Computed values

Crystal, Symmetry, System, Method, Remark, Result
"amorphous mixed oxide of indium, gallium and zinc in the atomic proportions 5:1:6", -, "O atom (neighbours Zn at 2.01 Å (which has 4 O), Zn at 2.04 Å (4 O), Zn at 2.06 Å (4 O), In at 2.08 Å (4 O); 2.42 Å from the defect) at an O vacancy holding one H (charge +1; as H on metal; the missing O was bonded to 2 In and 2 Zn; nearest metals Zn at 2.0 Å, In at 2.3 Å, Zn at 2.4 Å, In at 2.5 Å and Zn at 2.9 Å)", LAK on r2SCAN geometries, "such values missed their lab check; a learned potential made the glass; the sign means little, as η is near 1", ¹⁷O C_Q -2.59 MHz; EFG asymmetry parameter η 0.94
uncovered TiN(100) vs. amorphous Si3N4 functionalized with NH2 at 4.3/nm² and NH at 4.3/nm², -, "initial uptake of (2,4-dimethylpentadienyl)(ethylcyclopentadienyl)ruthenium after the inhibitor aniline (100 Pa; a layer with a one-molecule gap in each cell wherever it stays), P_prec = 10 Pa", transition-state theory on rev-vdW-DF2//r2SCAN+rVV10 (no better than guessing on published processes), "this method missed its lab check on sticking probabilities; first steps on ideal surfaces, not a film's selectivity; one patch of a glass that a learned potential made; the slab has a lower form; this approach missed its lab check on selectivity; uptake on Si3N4 may be too low; uptake on TiN(100) is rough", log10(rate on TiN(100) / rate on Si3N4) at 250 °C -27.8; log10(rate on TiN(100) / rate on Si3N4) at 350 °C -24.3
gas-phase dissociative electron attachment e⁻ + SnH2Me2 → SnH2Me⁻ + CH3, -, -, PBE0-D3(BJ)//ωB97X-D3(BJ), not checked against measurements, 0 K thermochemical limit for the reaction 1.21 eV
[Sc(HO2)(H2O)5]²⁺ + HO2⁻ = [Sc(HO2)2(H2O)4]⁺ + H2O (aqueous), -, "ligand, in any protonation state: peroxide", PBE0-D3(BJ)/SMD//B3LYP-D4 with no outer waters, the same calculation in ωB97M-V/SMD missed its lab check; the method's mean absolute error on like measurements is 8.8 log units, log stability constant (log₁₀ K) at 25 °C 14.9
zinc-blende AlSb, -, Co(Al) center, DD-RSH-CAM, "spin-orbit coupling matters here, and is left out; may be too deep; less sure for a partly filled d or f shell; this method missed its lab check", trap level E_t − E_v (0/−) 0.23 eV; trap depth E_c − E_t (0/−) 1.56 eV
MgO, Fm-3m, As(O) center, DD-RSH-CAM, this method missed its lab check on levels, emission linewidth at 300 K for hole capture by the -1 charge state 0.72 eV
TiC, Fm-3m, Ag(Ti) center, RPBE on r2SCAN geometries, not checked against measurements, "E_sol(Ag), μ_Ag = E_bulk(Ag), μ_Ti = E_bulk(Ti) 7.37 eV"
"HfO2, orthorhombic, space group Pbcn (No. 60)", -, "epitaxially strained to the (011) plane of the polar phase at +1% biaxial strain, in its own lowest-energy orientation", PBEsol, not checked against measurements, total energy difference with respect to the Pca2_1 ferroelectric film 121.8 meV per formula unit